First-principles data

formula	case	method	result
[Si(C₂HO₄)(OH)₃(H₂O)] dissolved in water	trigonal bipyramidal, singlet, ligand bound by 1 carboxyl O, protonated at carboxyl O; ligand, in any protonation state: oxalate	B3LYP-D4/C-PCM with 12 explicit outer waters	average Si–O(carboxyl) bond length 1.845 Å; d_avg(Si–OH) 1.654 Å; mean bond length ⟨Si–Ow⟩ 1.865 Å; count of donated hydrogen bonds to outer-sphere water 5; number of hydrogen bonds accepted from outer-sphere water molecules 5
aqueous species Si(C₃H₂O₄)(OH)₃⁻	trigonal bipyramidal, singlet, ligand bound by 2 carboxyl O; ligand, in any protonation state: malonate	B3LYP-D4/C-PCM with 12 explicit outer waters	average Si–O(carboxyl) bond length 1.800 Å; d_avg(Si–OH) 1.682 Å; count of donated hydrogen bonds to outer-sphere water 3; number of hydrogen bonds accepted from outer-sphere water molecules 7
aqueous species Si(C₂O₄)₂(OH)(H₂O)⁻	octahedral, singlet, ligand bound by 4 carboxyl O; ligand, in any protonation state: oxalate	B3LYP-D4/C-PCM with 12 explicit outer waters	average Si–O(carboxyl) bond length 1.808 Å; d_avg(Si–OH) 1.688 Å; mean bond length ⟨Si–Ow⟩ 1.816 Å; count of donated hydrogen bonds to outer-sphere water 3; number of hydrogen bonds accepted from outer-sphere water molecules 5